DFT results

Q: What does r2SCAN meta-GGA give for an O atom (bonded to 2 In and 1 Ga; 3.07 Å from the defect) at interstitial H (charge -1; as H on metal; nearest metals Ga at 1.7 Å, In at 2.0 Å, In at 2.7 Å, Ga at 3.0 Å and In at 3.6 Å) in amorphous indium gallium oxide with an atomic In:Ga ratio of 1:1 (remark: not checked against measurements; a learned potential made the glass; usually not the lowest form at this charge; without the cell's charged background, about 0.2 eV higher per unit of positive charge; with the core hole its sign may differ)?
A: The O 1s binding energy shift in the initial-state approximation, relative to the O mean in the pristine film is -0.48 eV and the initial-state O 1s core-level shift (CLS) from the same atom's binding energy in the pristine structure is 0.07 eV.

Task: estimate the r2SCAN+rVV10 result for the reaction Ru(tmm)(CO)3 → Ru(tmm)(CO)2* + CO (Ru(tmm)(CO)3 = tricarbonyl(trimethylenemethane)ruthenium) at a full inhibitor layer of aniline (bound by aniline + OH* → C6H6N* + H2O; 2.7 per nm²) on amorphous TiO2 surface bearing 4.1 OH groups per nm² (1.46 nm² supercell) (remark: not checked against measurements; one patch of a glass that a learned potential made).
Answer: energy change of reaction from isolated reactants to adsorbed products 0.53 eV and ΔE_r for non-interacting reactants going to non-interacting products 0.58 eV

Task: estimate the r2SCAN on r2SCAN+rVV10 geometries result for a free-standing (010) film of 6 cation layers cut from antipolar orthorhombic (Pbca) Hf0.5Zr0.5O2 (indexed on a 10.0 × 5.2 × 5.1 Å cell, Hf and Zr in alternate planes, with 5 H2O taken up on each face per 51 Å² cell) (remark: the same calculation in r2SCAN+rVV10 missed its lab check).
Answer: surface energy (mean of both faces, relative to the crystal and free H2O at 0 K) -0.29 J m-2 and integral adsorption energy per H2O, starting from the uncovered film (negative for exothermic uptake) -1.338 eV

Task: estimate the rev-vdW-DF2 result for the reaction WBr5(g) + 2 SiH3N(CH3)2(g) → WSi2(s) + 2 HN(CH3)2(g) + 5/2 Br2(g) + 2 H2(g) (remark: this method missed its lab check, putting depositions too far uphill).
Answer: reaction energy (electronic) 2.31 eV, free energy of reaction, ΔG_r, at 200 °C and a partial pressure of 1 bar for each gas 0.50 eV, free energy of reaction, ΔG_r, at 300 °C and a partial pressure of 1 bar for each gas 0.12 eV and free energy of reaction, ΔG_r, at 400 °C and a partial pressure of 1 bar for each gas -0.25 eV